Computed values

orthorhombic MgFe₂O₄ in Cmcm by r2SCAN+U shifted to the HSE06 gap → computed onset above band gap 0.53 eV, onset of direct absorption at 10 per μm 3.33 eV, direct absorption at 589 nm 0.00 per μm, efficiency of an ideal solar cell 0.5 μm thick by direct absorption 3.7 %